DFT results

DFT (PBEsol) predicts that C at the fcc Cu Σ7 (321)[-111] symmetric tilt GB (areal solute density 1/0.96 nm⁻²) (remark: the same calculation in r2SCAN missed its lab check) has a solute binding energy at the most stable site relative to an interstitial site in bulk Cu, negative if bound of -0.74 eV.